Computed values

Ba8Sb4OF2 [No. 139] by r²SCAN+SOC → VB spin splitting 0.00 meV, coefficient α of the SOC-induced valence-band spin splitting 0.00 eV Å, energy separation of the spin-split conduction bands 0.00 meV, CB spin-splitting coefficient α 0.00 eV Å
AgIn2GaSn [P4/nmm] by r2SCAN meta-GGA → atomic volume 23.2 Å3/atom
MnNiAu [No. 63] by r2SCAN meta-GGA → magnetization M 0.00 μB/atom
Rb3PuO4 [No. 13] by r²SCAN+U → E_hull 0.0 meV per atom, crystallographic density Dx 5.88 g/cm3
YMg2Si2 [P4/mmm] by r2SCAN meta-GGA → minimum Si–Si interatomic distance 2.28 Å, shortest Mg–Si bond length 2.72 Å, shortest Y–Si bond length 3.16 Å
Li3Y3MnS8 [No. 166] by HSE06 hybrid DFT → computed smallest valence-to-conduction band separation at the same k-point 1.44 eV
beta-K2CrO4 by r2SCAN meta-GGA (remark: elastically unstable) → crystallographic density Dx 2.79 g/cm3 [expt.: density 2.73 g/cm³ (tarapacaite)]
K3LiNp2S6 [No. 12] by r²SCAN+rVV10 → formation energy -1.75 eV per atom
V3Ir2Pt3 [No. 71] by r2SCAN meta-GGA → magnetization M 0.08 μB/atom
Nd2MoC2 [P42/mnm] by r2SCAN meta-GGA → ρλ figure of merit along the worst transport axis 69.5 ×10⁻¹⁶ Ω m²
Cu3Si [No. 65] by r2SCAN meta-GGA → hyperbolic bandwidth 0.00 eV, mean ε2 over 800–2500 nm (interband only, no Drude term) 27
Rb3SbSe4 [No. 62] by r²SCAN+rVV10 → electric field gradient (EFG) Vzz at antimony nuclei -3.50 ×10²¹ V/m², EFG asymmetry parameter η at the Sb site 0.87, size of the Sb NMR quadrupolar coupling CQ 45.9 MHz, Sb NQR frequency ν_NQR (highest line) 12.4 MHz
RbHB2P2O9 [P21/c] by r2SCAN meta-GGA → conduction-band effective mass 0.56 m_0
SrSn3S4 [No. 6] by r²SCAN+rVV10 → second-order elastic constant C11 63.9 GPa, second-order elastic constant C12 23.8 GPa, second-order elastic constant C13 20.3 GPa, second-order elastic constant C22 81.9 GPa, second-order elastic constant C23 39.0 GPa, second-order elastic constant C33 72.0 GPa
Ba2NiSbO6 [Fm-3m] by r²SCAN+U → DOS(EF) (with SOC) 0.52 per eV per atom
C14H14O2Se2 [P-1] by r²SCAN+rVV10 shifted to the HSE06 gap → E_onset (direct absorption, α = 1/μm) 3.66 eV, computed excess of the optical onset over the energy gap 0.28 eV, E_onset (direct absorption, α = 10/μm) 3.97 eV, α_dir(589 nm) 0.00 per μm, ideal solar cell efficiency for a 0.5 μm thick absorber with direct absorption only 0.9 %